DFT results

PBEsol+D3 predicts that Rb₂GeClBr₅ (I4mm) (+0.8% (001) biaxial strain) has an effective mass of electrons of 0.44 mₑ. HISS predicts that Y₃Sc₃Al₂N₈ (R3m) ([1-100] axis strained uniaxially by -0.75%) has a theoretical E_gap of 1.58 eV. r2SCAN+rVV10 gives PdZrF₆ (R-3) (at 6 gigapascals) a D(E) averaged from about 0.2 eV below to about 0.2 eV above E_F of 1.100 states/eV per atom. DFT (r2SCAN) predicts that MgCd₂Hg₂S₅ (R3m) (at 4 gigapascals) has an effective mass of electrons of 0.12 mₑ. BLYP gives Pt₃Cu₅ (P4mm) a D(E) averaged from about 0.2 eV below to about 0.2 eV above E_F of 0.510 states/eV per atom. mBEEF predicts that FePt₁₂In₃ (P4/mmm) has a net spin moment of 0.30 Bohr magnetons per atom. DFT (PBEsol) gives TiCoNiCu (Pmmm) an atomic volume of 11.4 Å³ per atom. SevenNet-l3i5+D3(BJ) (machine-learned potential) predicts that InGaPSb (R3m) has a heat of formation of -0.06 eV per atom.